With PET-OMat-S (machine-learned potential), we obtain for Ca2RhPt3 (R-3m) (under +4.5% shear between [1-100] and [0001]) a ΔE vs. the undeformed cell of 6.521 meV/atom and a τ_shear of 2.475 GPa. Calculations on Mg5ZnO6 (P-6m2) ((11-20) biaxial strain, ε = -1%) with rigid-ion Morse (force field) yield an atomic volume of 11.1 A^3/atom. Calculations on zinc-blende HgSe (F-43m) with r2SCAN yield a highest Γ-point phonon frequency of the simulation cell of 164.9 1/cm. Calculations on Y2CN2O2 (P-3m1) with GLLB-SC yield a calculated band gap Eg of 7.16 eV. With PBEsol, we obtain for KPbIrH6 (P3m1) (remark: without LO-TO splitting) a top zone-centre optical mode of 2019 1/cm. Calculations on LiAgB2Te4 (I-4) with DD-r2SCANH yield a calculated band gap Eg of 2.25 eV. Calculations on ordered In0.5Al0.5P (I-42d) ((001) biaxial strain, ε = -3%) with LDA (remark: without LO-TO splitting) yield a top zone-centre optical mode of 467 1/cm. Calculations on Sc4S (R-3m) with r2SCAN+SOC yield a formation enthalpy of -0.80 eV atom⁻¹. With LDA, we obtain for ordered Cd0.2Zn0.8Se0.8Te0.2 (Imm2) a calculated band gap Eg of 0.43 eV. With HSE06, we obtain for In2B6N5P3 (P3m1) a calculated band gap Eg of 0.00 eV. Calculations on ordered In0.2Ga0.8P0.6As0.4 (R3m) with LDA yield a calculated minimum direct energy gap of 0.760 eV. Calculations on ordered RbLi2P0.5Sb0.5 (Pmm2) (fixed Cs2Li4PSb cell) with PBEsol yield a calculated band gap Eg of 0.37 eV. Calculations on HfV2C2 (R-3m) with HSE06 yield a calculated band gap Eg of 0.00 eV. Calculations on KLiO (I4/mmm) with HSE06 yield a calculated minimum direct energy gap of 2.859 eV. With r2SCAN, we obtain for Ga7P3AsSb3 (R3m) (remark: without LO-TO splitting) a top zone-centre optical mode of 361 1/cm. With r2SCAN, we obtain for ordered In0.2Ga0.8P0.4As0.6 (R3m) (+2.4% biaxial strain in (0001), no Poisson relaxation) a calculated minimum direct energy gap of 0.715 eV. With LDA, we obtain for Ba2LuPO6 (Fm-3m) an electron effective mass m* of 0.41 m_e. With PBEsol, we obtain for Sr2TiPbO6 (C2/m) an atomic volume of 13.2 A^3/atom. With vdW-DF-C09, we obtain for Ba4BiCl5 (Immm) a calculated band gap Eg of 1.27 eV. Calculations on TaRh2Ni (P4/mmm) with r2SCAN yield an a-axis length of 3.854 Å, a cell length c of 3.688 Å, a mass density of 13.50 g/cm³ and an average nearest-neighbour interatomic distance of 2.667 Å. Calculations on Ba2CaBi2 (P-3m1) with PET-OMAD-S (machine-learned potential) yield an elastic modulus C44 of 12.60 GPa, a highest Γ-point phonon frequency of the simulation cell of 120.8 1/cm, an enthalpy of mixing ΔH_mix from the P-3m1 end members Ba3Bi2 and Ca3Bi2 of 44.51 meV/atom, a ν (Hill average) of 0.324, a longitudinal wave speed cL in a polycrystal of 2.566 km/s and a polycrystalline transverse sound velocity of 1.310 km/s. With r2SCAN, we obtain for MnCo5P (P4/mmm) (remark: doubtful) an atomic volume of 11.5 A^3/atom. Calculations on AgPS (Pnma) ((001) biaxial strain, ε = +2.4%) with HSE06 yield a calculated band gap Eg of 0.77 eV. Calculations on NbOFBr2 (C2) with rVV10 yield a compression modulus of 18 GPa. Calculations on InGaBAlP4 (Pm) (-1.2% [001] uniaxial strain) with LDA yield an atomic volume of 18.6 A^3/atom. With PET-MAD-S 1.6 (machine-learned potential), we obtain for Ge2SnN4 (R3m) a lowest Γ-point phonon frequency excluding acoustic modes (imaginary reported as negative) of 129.7 1/cm, an average lattice thermal conductivity at 300 K of 22.02 W m-1 K-1, a basal-plane (⊥ c) lattice thermal conductivity at T = 300 K of 20.15 W m-1 K-1, a c-axis component of the lattice thermal conductivity tensor at 300 K of 25.76 W m-1 K-1 and an average κL at 300 K (isotopically pure) of 23.22 W m-1 K-1. Calculations on Si2Te3S (C2) with r2SCAN yield a mass density of 4.118 g/cm³, an average nearest-neighbour interatomic distance of 2.341 Å, an a-axis length of 11.20 Å, a cell length b of 6.415 Å, a cell length c of 6.164 Å and a β (conventional cell) of 120.9 °. Calculations on Pt6SnPb5 (R32) ((0001) biaxial strain, ε = -2.25%) with PBEsol yield a lowest Γ-point phonon frequency excluding acoustic modes (imaginary reported as negative) of 51.99 1/cm. With r2SCAN+SOC, we obtain for W2CuAl (Pmmm) an atomic volume of 14.6 A^3/atom. With r2SCAN, we obtain for CsNaPdH2 (I4mm) a mass density of 3.893 g/cm³, an average nearest-neighbour interatomic distance of 2.160 Å, an a-axis length of 3.947 Å, a cell length c of 14.48 Å and an average distance from the Na site to its 10 nearest neighbors of 3.074 Å. Calculations on Nb3Rh (Pm-3n) (-1% [110] uniaxial strain) with PET-OMat-S (machine-learned potential) (remark: without LO-TO splitting) yield a top zone-centre optical mode of 296 1/cm. Calculations on NaIn2I3 (Immm) with SCAN+rVV10 yield a reciprocal of the direction-averaged inverse hole effective mass of 0.444 m_e.